## In3Sn [Pm-3m], (111)-oriented surface, 10.8-Å-thick slab
LDA (VWN) results
remark: doubtful
DOS near EF (about ±0.2 eV): 0.552 states/eV per atom